Simulation summary

With scalar-relativistic PBE0, we obtain for the lithium–boron neutral-atom pair in isolation (ΔE = E_pair − ΣE_atom, lowest electronic state identified) (remark: not checked against measurements) a potential energy of interaction with the atoms 0.05 Å apart of 3294.6 eV, a potential energy of interaction with the atoms 0.07 Å apart of 2136.6 eV, a potential energy of interaction with the atoms 0.1 Å apart of 1314.0 eV, a potential energy of interaction with the atoms 0.125 Å apart of 954.3 eV, a potential energy of interaction with the atoms 0.15 Å apart of 726.6 eV and a potential energy of interaction with the atoms 0.2 Å apart of 457.7 eV. With scalar-relativistic r2SCAN, we obtain for an isolated pair of neutral Sr and Hg atoms (lowest electronic state found, relative to the separate atoms) (remark: not checked against measurements) a potential energy of interaction with the atoms 1.4 Å apart of 50.99 eV, a potential energy of interaction with the atoms 1.5 Å apart of 35.25 eV, a potential energy of interaction with the atoms 1.6 Å apart of 24.74 eV, a potential energy of interaction with the atoms 1.8 Å apart of 12.77 eV, a potential energy of interaction with the atoms 2 Å apart of 6.704 eV and a potential energy of interaction with the atoms 2.2 Å apart of 3.586 eV. Calculations on the niobium–hafnium neutral-atom pair in isolation (ΔE = E_pair − ΣE_atom, lowest electronic state identified) with scalar-relativistic MP2 (remark: not checked against measurements; lacks spin-orbit coupling, which matters here; less sure, as one determinant describes the pair poorly; far from CCSD(T), as second order isn't enough) yield a potential energy of interaction with the atoms 1.8 Å apart of -1.503 eV. With scalar-relativistic LDA, we obtain for an isolated pair of neutral Pb and Bi atoms (lowest electronic state found, relative to the separate atoms) (remark: not checked against measurements) a potential energy of interaction with the atoms 1 Å apart of 448.3 eV and a potential energy of interaction with the atoms 1.1 Å apart of 285.6 eV.